Calculated properties

r²SCAN+rVV10 gives C$_{15}$H$_{17}$BrO$_{3}$S [#2] an absolute value of eQV_zz/h at the bromine nucleus of 548 MHz and a max. NQR freq. (Br) of 274 MHz.
r2SCAN gives Ca$_{2}$LaPtO$_{6}$ [#14] an absolute value of eQV_zz/h at the lanthanum nucleus of 48.8 MHz and a max. NQR freq. (La) of 9.49 MHz.
r2SCAN predicts that SrNiZn$_{2}$Ga [#44] has an absolute value of eQV_zz/h at the nickel nucleus of 4.11 MHz, a max. NQR freq. (Ni) of 2.31 MHz, an electric field gradient V$_{zz}$ at Ga of 3.95 ×10²¹ V/m², an EFG asymmetry parameter η at the Ga site of 0.43, an absolute value of eQV_zz/h at the gallium nucleus of 16.4 MHz and a max. NQR freq. (Ga) of 8.42 MHz.
r2SCAN predicts that TiVNi [#129] has an absolute value of eQV_zz/h at the vanadium nucleus of 3.37 MHz, a max. NQR freq. (V) of 0.723 MHz, an electric field gradient V$_{zz}$ at Ni of -4.35 ×10²¹ V/m², an EFG asymmetry parameter η at the Ni site of 0.02, an absolute value of eQV_zz/h at the nickel nucleus of 17.1 MHz and a max. NQR freq. (Ni) of 8.53 MHz.